{"formula": "C₁₁H₁₈N₆", "sg": "P-1", "xc": "r2SCAN+rVV10", "mean atoms-in-molecules (AIM) charge on C [e]": 0.61, "mean atoms-in-molecules (AIM) charge on H [e]": 0.04, "mean atoms-in-molecules (AIM) charge on N [e]": -1.23}